{"formula": "NbMn4In", "sg": "F-43m", "case": "neutral In monovacancy (V_In), 24-atom cell", "xc": "GGA-PBEsol", "density of electronic states g(E) within roughly 0.4 eV on either side of the Fermi level [states/eV per atom]": 1.249, "electron spin polarization in an energy window around EF [%]": 28.22, "total spin moment ms of the cell [Bohr magnetons]": 8.937, "highest spin magnetic moment among all atomic sites [Bohr magnetons]": 1.141}
{"formula": "TiMnTe4", "sg": "P-3m1", "xc": "rVV10", "density of electronic states g(E) within roughly 0.4 eV on either side of the Fermi level [states/eV per atom]": 0.659, "electron spin polarization in an energy window around EF [%]": -10.53, "highest spin magnetic moment among all atomic sites [Bohr magnetons]": 2.997}